Simulation summary

1. SnO2 (space group I-42d): HSE06+BSE binding energy E_bind of the lowest momentum-direct exciton 1.154 eV, lowest dipole-allowed exciton energy 3.028 eV, index of refraction at 589 nm (excitons included) 1.884 [measured: SnO2 (P42/mnm): refractive index = 1.997 (at 589 nm); SnO2 (rutile, P42/mnm): exciton binding energy = 0.033 eV (single crystal, 1.3 K, Rydberg of series n = 2 to 5, exciton absorption series)]
2. tetragonal Hf₂MnIn (space group P4/mmm, #123): PET-OMat-S (machine-learned potential) (remark: without LO-TO splitting) ω_max(Γ) 190 cm^-1
3. rhombohedral Mg₃HgZnS₅ (space group R3m, #160), (11-20) biaxial strain, ε = +0.5%: HSE06 calculated minimum direct band gap 2.223 eV, E_strained − E_unstrained 0.301 meV per atom, direction-averaged in-plane stress σ_ip (positive for tension) 0.502 GPa
4. monoclinic Cs₂BaZn₂Se₄ (space group C2/m, #12): PBEsol lowest zone-centre optic mode frequency (negative when imaginary) 36.94 cm^-1
5. orthorhombic Co₂N (dicobalt nitride) (space group Pbcn, #60): HSE06 density of states within about 0.4 eV of the Fermi energy 0.464 states/eV per atom
6. orthorhombic AsInO₃ (space group Pnma, #62): PBEsol (remark: without LO-TO splitting) ω_max(Γ) 680 cm^-1
7. orthorhombic La₂YBiTe₂ (space group Imm2, #44): r2SCAN density of states within about 0.2 eV of the Fermi energy 0.543 states/eV per atom
8. tetragonal FePdPt₂Ni₄ (space group P-4m2, #115), P = 6 GPa: PBEsol atomic volume 12.0 A^3/atom
9. Ba6ZrO8 (space group Fm-3m), +4.5% shear strain between [110] and [001]: r2SCAN calculated electronic band gap 3.00 eV
10. trigonal Ta₄Nb₂C₃ (space group P3m1, #156): PBEsol lowest zone-centre optic mode frequency (negative when imaginary) 59.90 cm^-1
11. orthorhombic ordered Nb₀.₂₅Ta₀.₇₅B (space group Pmm2, #25): vdW-DF3-opt2 atomic volume 11.2 A^3/atom
12. monoclinic Sb₂AsS₂ (space group C2/m, #12), (100) biaxial strain, ε = +3%: MN12-SX calculated electronic band gap 1.02 eV